DFT results

1. costibite CoSbS in Pmn21, Fe substituting for Co, 1 in 8: GGA-PBE (remark: doubtful: it includes the strain energy of another functional's geometry) substitutional energy 0.28 eV